Calculated properties

Mg3In4Ga (I4/mmm, tetragonal) by r²SCAN -> absorption of a small sphere in water (400 to 700 nm) 4.5 μm²/μm³, absorption of a small sphere in water (700 to 1350 nm) 1.2 μm²/μm³